[DFT-r2SCAN] wurtzite ZnO, Pb_Zn defect, charge +2 (remark: such values missed their lab check, which had only other elements): initial-state Zn 2p binding-energy shift from the perfect crystal (mean over 3 atoms 3.3 Å from the defect's centre) = 1.04 eV, initial-state Zn 2p binding-energy shift from the perfect crystal (mean over 7 atoms 3.4 Å from the defect's centre) = 0.98 eV
[DFT-r2SCAN] InGaZnO4 (indium gallium zinc oxide) in P2/m, Mg_Zn–V_Ga complex, Ga and Zn ordered in rows, charge -3 (remark: such values missed their lab check, which had only other elements): initial-state Zn 2p binding-energy shift from the perfect crystal (one atom 2.7 Å from the defect's centre) = -1.31 eV, initial-state Ga 2p binding-energy shift from the perfect crystal (one atom 2.8 Å from the defect's centre, the lower in value of 2 sorts there) = -1.45 eV, initial-state Ga 2p binding-energy shift from the perfect crystal (one atom 2.8 Å from the defect's centre, the higher in value of 2 sorts there) = -1.21 eV, initial-state Zn 2p binding-energy shift from the perfect crystal (one atom 2.8 Å from the defect's centre) = -1.16 eV, initial-state Zn 2p binding-energy shift from the perfect crystal (mean over 2 atoms 3.6 Å from the defect's centre) = -1.12 eV, initial-state Zn 2p binding-energy shift from the perfect crystal (one atom 4.3 Å from the defect's centre) = -1.09 eV